formula	space group	functional	result	measured
BaRh4P4	Cmmm	r2SCAN	ρ 5.66 g cm⁻³; formation energy ΔEcp relative to the most competing phases 25 meV atom⁻¹; energy of cohesion 5.09 eV per atom; total density of states (TDOS) at EF 0.32 per eV per atom	-
Li3Co2(PO4)(P2O7)	P1	r2SCAN	ρ 2.97 g cm⁻³; formation energy ΔEcp relative to the most competing phases 50 meV atom⁻¹; energy of cohesion 5.12 eV per atom	-
MnO(OH)	C2/m	r2SCAN	ρ 4.01 g cm⁻³; energy of cohesion 4.48 eV per atom	MnO(OH) (phase not stated): density = 4.3 g/cm³
La3Rh3Sb4	I-43d	r2SCAN	ρ 8.15 g cm⁻³; formation energy ΔEcp relative to the most competing phases 101 meV atom⁻¹; energy of cohesion 4.84 eV per atom; total density of states (TDOS) at EF 0.69 per eV per atom	-
LiIn2SbO6	Pmn21	r2SCAN	ρ 6.18 g cm⁻³; formation energy ΔEcp relative to the most competing phases -13 meV atom⁻¹; energy of cohesion 4.46 eV per atom	-
Ba2FeSnO6	I4mm	r2SCAN	ρ 6.77 g cm⁻³; energy of cohesion 5.21 eV per atom	-
MgV2O4	I41/a	r2SCAN+U	ρ 4.22 g cm⁻³; formation energy ΔEcp relative to the most competing phases -33 meV atom⁻¹	MgV2O4 (spinel, Fd-3m): density = 4.246 g/cm³ (X-ray density)
Cu2Mn3O8	C2/m	r2SCAN	ρ 5.37 g cm⁻³; formation energy ΔEcp relative to the most competing phases 31 meV atom⁻¹; energy of cohesion 4.69 eV per atom	density = 5.23 g/cm³ (monoclinic, single crystal, directly measured density, not X-ray)
Al2TeO6	P-31m	r2SCAN	ρ 5.53 g cm⁻³; energy of cohesion 5.23 eV per atom	-
Ra3BaCo4O12	Cm	r2SCAN+U	ρ 7.76 g cm⁻³; formation energy ΔEcp relative to the most competing phases 121 meV atom⁻¹	-
MnRhTe	F-43m	PBE	ρ 8.14 g cm⁻³; formation energy ΔEcp relative to the most competing phases 91 meV atom⁻¹; energy of cohesion 4.22 eV per atom; total density of states (TDOS) at EF 0.50 per eV per atom	-
MgCrO4	Cmcm	r2SCAN	ρ 3.22 g cm⁻³; formation energy ΔEcp relative to the most competing phases -82 meV atom⁻¹; energy of cohesion 5.04 eV per atom	-
AlAsO4	Cmmm	PBE	ρ 4.93 g cm⁻³; formation energy ΔEcp relative to the most competing phases 65 meV atom⁻¹; energy of cohesion 5.06 eV per atom	AlAsO4 (trigonal, P3121): density = 3.36 g/cm³ (293 K, X-ray density)
CrSeI	F-43m	PBE	ρ 5.08 g cm⁻³; formation energy ΔEcp relative to the most competing phases 17 meV atom⁻¹; energy of cohesion 3.15 eV per atom	-
Sr2NiPtO6	C2/m	r2SCAN	ρ 7.20 g cm⁻³; formation energy ΔEcp relative to the most competing phases 110 meV atom⁻¹; energy of cohesion 4.82 eV per atom; total density of states (TDOS) at EF 0.42 per eV per atom	-
PaP2	P4/nmm	r2SCAN	ρ 8.29 g cm⁻³; formation energy ΔEcp relative to the most competing phases 6 meV atom⁻¹; energy of cohesion 5.54 eV per atom; total density of states (TDOS) at EF 0.54 per eV per atom	-